First-principles data

BaSrTi2O6 (I4mm), +1.5% [100] uniaxial strain by rigid-ion Morse (force field) (remark: doubtful) -> strain energy Es 2.075 meV atom⁻¹, longitudinal stress in uniaxial tension (+) or compression (−) 3.493 GPa
ordered Sc0.6Al0.4N (I4/mmm) by DFT-PBEsol -> density 4.210 g/cm³, average nearest-neighbor distance ⟨dNN⟩ 2.111 Å, lattice parameter along the a axis 3.076 Å, length of lattice vector c 21.59 Å, ⟨dNN⟩ (Al site, 6-fold coordination) 2.153 Å